Computed values

r2SCAN+rVV10 gives C₁₄H₁₆O₈S (P2₁) an effective mass of electrons of 4.20 m0.